Compound & Space group & Functional & Modulus of rigidity [GPa] & Modulus of elasticity in tension [GPa] & ν & ρ [g/cm3] & Bulk modulus of elasticity [GPa] & Universal anisotropy index (5G_V/G$_{R}$ + K$_{V}$/K$_{R}$ − 6) \\
\hline
MgAu7Al2 & I4/mmm & r²SCAN & 28.0 & 77.9 & 0.39 & 13.5 & 120 & 0.98 \\
orthorhombic CaMn$_{2}$C$_{2}$ & Fddd & r²SCAN & 67.2 & 171 & 0.27 & 4.76 & 123 & 0.32 \\
monoclinic ordered Cs$_{0.4}$Li$_{0.6}$I & C2/m & r²SCAN+rVV10 & 7.1 & 18.3 & 0.29 & 4.04 & 14.2 & 0.46 \\
tetragonal Sc$_{4}$HfRu & P4/mmm & r²SCAN & 37.5 & 96.6 & 0.29 & 5.80 & 75.0 & 0.86 \\
orthorhombic PaO$_{2}$I & Cmcm & r²SCAN+rVV10 & 29.9 & 74.8 & 0.25 & 6.87 & 32.0 & 7.7 \\
tetragonal TiTaMnRh & P4mm & r²SCAN & 70.8 & 192 & 0.36 & 11.2 & 222 & 0.26 \\
orthorhombic RhGa$_{2}$Al & Cmcm & r²SCAN & 49.8 & 131 & 0.32 & 7.40 & 106 & 2.4 \\
tetragonal Sc$_{2}$TiInC & P4/mmm & r²SCAN & 94.9 & 224 & 0.18 & 5.04 & 117 & 0.06 \\